crystal; symmetry; system; functional; result; experiment
MgPtCuIn intermetallic; F-43m; -; DFT-r2SCAN; formation energy -0.46 eV per atom; -
Zr2ZnAl intermetallic; I4/mmm; -; HSE12s; calculated band gap 0.00 eV; -
SiO2; P21/c; -; DFT-HSE06; calculated band gap 7.55 eV; SiO2 (amorphous, fused silica): band gap 9.0 eV (298 K)
CuAlGaO4 (copper aluminum gallium oxide); Imma; -; r²SCAN+D3(BJ)-ATM; "spin polarisation near the Fermi level -96.11 %; largest spin moment on one atom 0.704 μB"; -
GaAl3AsBi3; P3m1; -; optB88-vdW; volume 30.6 Å³ per atom; -
gray elemental selenium; -; uniaxially strained by +3% along [0001]; r²SCAN+D3(BJ); mean transverse strain -2.081 %; -
Nb2InB2 (niobium indium boride); Cmmm; -; PET-MAD-S 1.6 (machine-learned potential); bulk modulus 127 GPa; -
MgScCu2 intermetallic; Fm-3m; +1% equibiaxial strain in (111); DFT-r2SCAN; volume 16.2 Å³ per atom; -